DFT results

wurtzite AlN with a V_Al–O_N pair at the 180° (11-20) domain boundary, armchair polarity inversion boundary, defect pair with q = -2 at (0.333, 0.667, 0) and (0.333, 0.667, -0.5) in nonpolar parent coordinates, areal pair density 1/(107 Å²) by r2SCAN+rVV10 → shortest bond distance around O at the energetically preferred domain-wall site 1.81 Å, net Bader charge of O at its preferred position at the wall -1.76 e, shortest bond length of O in the energetically favoured domain 1.82 Å, net atomic charge of O from Bader analysis, preferred domain -1.76 e